| Compound | Space group | Case | Functional | Result |
|---|---|---|---|---|
| AlMoSr4O8 | Cmmm, No. 65 | neutral Sr monovacancy (site 1 of 2), simulation box of 28 atoms | r²SCAN+D3(BJ) | electronic density of states near the Fermi level (within about 0.4 eV) 0.000 states/eV per atom; total magnetic moment per cell 0.000 μB |
| Rb2CN2 | C2/m, No. 12 | neutral native Rb interstitial, simulation box of 35 atoms | DFT (PBEsol) | total magnetic moment per cell 1 μB; largest local magnetic moment (spin contribution) 0.045 μB |